{"compound": "Nb2Ta3Ru3", "space_group": "No. 166", "method": "DFT-PBE", "lattice constant a [Å]": 6.017, "lattice constant c [Å]": 12.88, "density [g/cm³]": 12.73, "mean distance to the nearest neighbour [Å]": 2.761, "shortest distance from Ta to its first shell of neighbours [Å]": 2.761, "longest distance from Ta to its first shell of neighbours [Å]": 3.009}